Calculated properties

LiPd2Sb (space group Fm-3m) was studied in r2SCAN+rVV10, where its modulus of rigidity equals 33 GPa and its Young's modulus (Y) equals 91 GPa.
Within r2SCAN+rVV10, ZnSiBi2 (space group P-4m2) is found to have a modulus of rigidity of 22 GPa and a Young's modulus (Y) of 58 GPa.
Within r2SCAN+rVV10, MgAl2GeN4 (space group I-42m) is found to have a modulus of rigidity of 109 GPa and a Young's modulus (Y) of 274 GPa.
Within DFT (r2SCAN), orthorhombic Pb2Sb2O7 (space group Ima2) is found to have a modulus of rigidity of 73 GPa and a Young's modulus (Y) of 185 GPa.
La4O4S3 (space group Amm2) was studied in r2SCAN+rVV10, where its modulus of rigidity equals 38 GPa and its Young's modulus (Y) equals 101 GPa.
Within DFT (r2SCAN), ordered Hf0.125Ti0.875N (space group Fm-3m) is found to have a modulus of rigidity of 193 GPa and a Young's modulus (Y) of 474 GPa.
Within r2SCAN+rVV10, ordered MoTe0.5Se1.5 (space group Pbcm) is found to have a modulus of rigidity of 32 GPa and a Young's modulus (Y) of 77 GPa.
As measured, NiSi (Pnma) has a Young's modulus of 132 GPa (average for polycrystalline thin film). Within DFT (r2SCAN), B20 NiSi (space group P213) is found to have a modulus of rigidity of 45 GPa and a Young's modulus (Y) of 125 GPa.